Calculations on Sr/Ta co-doped orthorhombic Pbcn HfO₂ with 3.12% Sr and 6.25% Ta on the cation sites (zero stress, one Hf₂₉Ta₂SrO₆₄ special quasirandom structure (SQS)) with r²SCAN+rVV10 yield an average Bader charge of Ta of 3.05 e, an average Bader charge of Hf of 2.74 e, an average Bader charge of Sr of 1.60 e and an average Bader charge of O of -1.36 e.
With r²SCAN+rVV10, we obtain for Pca2₁ ZrO₂ with Ca on 6.25% and Ta on 12.5% of the cation sites (zero stress, one Zr₂₆Ta₄Ca₂O₆₄ special quasirandom structure (SQS)) an average Bader charge of Ta of 3.03 e, an average Bader charge of Zr of 2.69 e, an average Bader charge of Ca of 1.58 e and an average Bader charge of O of -1.33 e.